Simulation summary

| formula | symmetry | functional | remark | E_form [eV atom⁻¹] | experiment |
|---|---|---|---|---|---|
| C2MoW | P-6 | r²SCAN | - | 0.05 | - |
| Cu3AsS4 | I-42m | HSE06 | doubtful: it includes the strain energy of another functional's geometry | -0.30 | Cu3AsS4 (enargite, Pmn21): formation enthalpy = -0.2319 eV/atom (298.15 K) |
| LaRu2Ga2B | P4/mmm | vdW-DF3-opt1 | - | -0.62 | - |
| In4GaAs3Sb2 | R3m | LDA | doubtful: it includes the strain energy of another functional's geometry | -0.11 | - |
| As2Ca3P | P-62m | LDA | - | -1.17 | - |
| Al3Cu3Hf3Ir2Ni | Imm2 | GGA-PBEsol | - | -0.59 | - |
| Pt3S6Se2 | P1 | r²SCAN | - | -0.20 | - |
| AsRbTe2 | R3m | GGA-PBEsol | - | -0.39 | - |